DFT results

[DFT (r2SCAN)] Sr₄Pt₃Ge (strontium platinum germanide) (Pmm2, No. 25): total DOS at the Fermi energy calculated with SOC = 0.43 per eV per atom
[DFT (r2SCAN)] Zr₃Te (zirconium telluride) (P4/mmm, No. 123): total DOS at the Fermi energy calculated with SOC = 0.72 per eV per atom
[r2SCAN+U] BaW₃O₉ (barium tungsten oxide) (Pmma, No. 51): net magnetic moment μ = 0.00 μB/atom
[DFT (r2SCAN)] NH₄BPO₄F (P2₁3, No. 198): ΔHf = -1.73 eV atom⁻¹
[DFT (r2SCAN)] Mg3In (R-3m): Drude plasma energy ħΩ_p = 6.02 eV, rms electron group velocity at EF = 9.17 ×10⁵ m/s, figure of merit ρ0λ = 13.0 ×10⁻¹⁶ Ω m², minimum plasma energy ħω_p = 5.97 eV, maximum Drude plasma frequency = 6.04 eV, ρλ product along the best axis = 12.9 ×10⁻¹⁶ Ω m²
[DFT (r2SCAN)] CaAs₂ (calcium arsenide) (P2₁/m, No. 11): shear modulus G = 32.5 GPa, E = 80.3 GPa, Poisson's ratio = 0.24, volumetric mass density = 4.55 g/cc, K = 49.1 GPa, Ranganathan–Ostoja-Starzewski anisotropy index = 0.48
[r2SCAN+rVV10] SrLa2Se4 (I-42d): average QTAIM charge of Sr = 1.49 e, average QTAIM charge of La = 1.83 e, average QTAIM charge of Se = -1.29 e
[DFT (r2SCAN)] Rh-Pd-Pt compound RhPd₂Pt₅ (Fmmm, No. 69): average Bader volume of Rh = 13.6 Å3, average Bader volume of Pd = 13.8 Å3, average Bader volume of Pt = 15.9 Å3
[DFT (r2SCAN)] Ba-Rh-Zn compound BaRhZn (P6̄m2, No. 187): absorptive part of the interband relative permittivity at 0.5 eV = 8.4, absorptive part of the interband relative permittivity at 0.75 eV = 7.8, absorptive part of the interband relative permittivity at 1 eV = 13, absorptive part of the interband relative permittivity at 1.25 eV = 23, absorptive part of the interband relative permittivity at 1.5 eV = 21, absorptive part of the interband relative permittivity at 2 eV = 16
[r2SCAN+rVV10] InHf₄Te₈ (indium hafnium telluride) (R3̄m, No. 166): colour parameter L* = 67, a* = 3, b* coordinate in CIELAB colour space = 13, C* value in CIELAB color space = 14
[DFT (r2SCAN)] Y₄Ta₂Ge₃C₃ (C2/c, No. 15): average Bader volume of Y = 15.0 Å3, average Bader volume of Ta = 14.5 Å3, average Bader volume of Ge = 25.9 Å3, average Bader volume of C = 15.8 Å3
[r2SCAN+U] BaCu(CO₃)₂ (P1̄, No. 2): C–O nearest-neighbor distance = 1.26 Å, Cu–O nearest-neighbor distance = 1.93 Å, Ba–O nearest-neighbor distance = 2.72 Å
[r2SCAN+rVV10] KThSb₂Se₆ (P2₁/c, No. 14): convex hull distance ΔE_hull = 0.0 meV per atom, energy of cohesion = 3.96 eV atom⁻¹, volumetric mass density = 5.98 g/cc, formation energy with SOC = -1.051 eV atom⁻¹
[DFT (r2SCAN)] Mg-Hf-Cu-Au compound MgHfCuAu (F4̄3m, No. 216): absorptive part of the interband relative permittivity at 0.5 eV = 37, absorptive part of the interband relative permittivity at 0.75 eV = 51, absorptive part of the interband relative permittivity at 1 eV = 37, absorptive part of the interband relative permittivity at 1.25 eV = 30, absorptive part of the interband relative permittivity at 1.5 eV = 16, absorptive part of the interband relative permittivity at 2 eV = 9.5
[r2SCAN+rVV10] Y₃Te₄ (yttrium telluride) (C2/m, No. 12): Y 4d PDOS at EF (states/eV/Y atom) = 0.60, Te 5s PDOS at EF (states/eV/Te atom) = 0.002, Te 5p PDOS at EF (states/eV/Te atom) = 0.059
[DFT (r2SCAN)] La-Pd-Ga compound La₃Pd₂Ga₃ (P6̄2m, No. 189): Vzz at the La nucleus = -7.30 ×10²¹ V/m², quadrupole asymmetry parameter for lanthanum = 0.57, magnitude of e²qQ/h at the La site = 36.4 MHz, max. NQR freq. (La) = 7.52 MHz, Vzz at the Pd nucleus = 13.5 ×10²¹ V/m², quadrupole asymmetry parameter for palladium = 0.00
[r2SCAN+rVV10] Hg₂SIBr (C2/m, No. 12): average QTAIM charge of Hg = 0.58 e, average QTAIM charge of S = -0.44 e, average QTAIM charge of I = -0.34 e, average QTAIM charge of Br = -0.38 e
[hybrid DFT (HSE06)] ordered Zr₀.₇₅Ti₀.₂₅N (Pm3̄m, No. 221): computed band gap = 0.00 eV
[DFT (r2SCAN)] NiPd5Zn2 (Pbam): net magnetic moment μ = 0.20 μB/atom
[DFT (r2SCAN)] Ti₃VC₂Sb₂ (P3m1, No. 156): spectral width of the hyperbolic regime = 0.00 eV, average imaginary part of the interband relative permittivity (800–2500 nm) = 39
[DFT (r2SCAN)] EuAgW2O8 (C2/m): W 5d electron count per atom (filled states) = 3.1, occupied W 5d band centre relative to the VBM = -4.56 eV, O 2p electron count per atom (filled states) = 4.8, occupied O 2p band centre relative to the VBM = -2.87 eV
[r2SCAN+rVV10] K4CaBr6 (R-3c): in-plane (ab) hole effective mass = 5.6 m_e, hole effective mass along [001] = 23 m_e
[r2SCAN+rVV10] La₂PtSe (lanthanum platinum selenide) (R3̄m, No. 166): computed band gap = 0.00 eV
[DFT (r2SCAN)] CmIrH₆ (R3̄m, No. 166): electron effective mass m* = 1.60 m_e